Compound	Space group	System	Method	Remark	Result
CoInTi2(100) surface	C2/m	6.2 Å slab	PBEsol	-	surface energy γ 1.83 J m⁻²
GeO3Sn	R-3	free-standing 2D crystal, 1-layer	r2SCAN	-	conduction-band effective mass 0.94 mₑ
CaHg3Mg2O6	C2/m	-	PBEsol	doubtful	conduction-band effective mass 0.51 mₑ
Ag3Mg4Pd2	P-3m1	-	r2SCAN	-	cell length a 4.542 angstrom; lattice parameter c 8.529 angstrom
NiCu4Al5	P4/mmm	(101) surface, 5.8 Å film	r2SCAN	-	work function 4.31 eV
BaSi3Sr	Amm2	-	r2SCAN	doubtful: the cell and its end members may not have kept one structure	ΔH_mix relative to Sr2Si3 (Cmcm) and Ba2Si3 (Cmcm) 13.22 meV/atom
CaCu2Si	R-3m	-	PET-OMat-S (machine-learned potential)	-	lowest ω_opt(Γ) (< 0 if imaginary) 118.5 cm⁻¹
IrSiTa(001) surface	Pnma	10.9 Å slab	TASK	-	DOS near EF (about ±0.2 eV) 0.547 states/eV per atom
CuGe2InO6	R3	Pb_Cu, 1-in-4 replacement	HSE06	doubtful: it includes the strain energy of another functional's geometry	energy of substitution 1.20 eV
AgPd4Sn	R3	-	r2SCAN	-	speed of sound (shear waves, polycrystal) 1.945 km s⁻¹; Debye temperature (elastic) 259.0 K
PtCoRh3Ni3	Pmm2	-	SevenNet-0 (machine-learned potential)	-	volume 12.9 Å³ per atom
SnGe14C	P3m1	neutral C vacancy, 64-atom cell, from the pure elements	PBEsol	-	defect formation enthalpy ΔHf -2.90 eV
Hf2Fe3Sn	P63/mmc	neutral Fe-on-Sn antisite, 36-atom cell, from the pure elements	MS-PBEl	doubtful: it includes the strain energy of another functional's geometry	defect formation enthalpy ΔHf 0.80 eV
W4MoS6Te4	Cm	-	PET-MAD-S 1.6+D3(BJ) (machine-learned potential)	-	formation energy -0.64 eV/atom
Co4IrRh2	C2/m	Ag_Rh, 1-in-10 replacement	PBEsol	-	cell length a 8.537 angstrom; unit-cell parameter b 2.613 angstrom; lattice parameter c 7.598 angstrom; average distance from the impurity site to the 12 nearest atoms 2.630 angstrom; relative variation of the volume per atom 0.766 %
CaAuBi2	I4/mmm	(100) surface, 4.7 Å film	HSE06	doubtful: it includes the strain energy of another functional's geometry	surface energy γ 0.44 J m⁻²
Ag8Au2BiSb3Sn2	Fmm2	-	PET-MAD-S 1.6 (machine-learned potential)	-	Γ-point frequency of the computational cell's topmost phonon branch 127.9 cm⁻¹; ΔH_mix relative to Ag4AuSnSb2 (P-4m2) and Ag4AuSnBi2 (P-4m2) 1.762 meV/atom
GaNiTa(10-10) surface	P-62m	16.3 Å slab	PBEsol	-	calculated Eg 0.00 eV
CaGe2O7Ti	C2	N_O (site 2 of 4), 1-in-21 replacement	r2SCAN	-	calculated maximum gap around the Fermi energy 2.087 eV; calculated E_gap (HOMO-LUMO) 2.087 eV
Al4CuPtTi2	P4/mmm	-	PBEsol	-	ΔH_mix relative to TiCuAl2 (P4/mmm) and TiPtAl2 (P4/mmm) -28.14 meV/atom
PdNiGeSi	Pmc21	(010) surface, 17.8 Å film	PBEsol	-	DOS near EF (about ±0.2 eV) 0.423 states/eV per atom
Cl3HMn	-	Cu_Mn in a sheet, 1-in-6 replacement	r2SCAN+rVV10	not the ground state; doubtful: the cell isn't fully relaxed	energy of substitution 2.81 eV
Ag4Sr(100) surface	I4/mmm	6.4 Å slab	PBEsol	doubtful	DOS near EF (about ±0.2 eV) 0.412 states/eV per atom
Ag2GeHgS2Se2	C2	Au_Hg, 1-in-4 replacement	PBEsol	-	calculated E_gap (HOMO-LUMO) 0.000 eV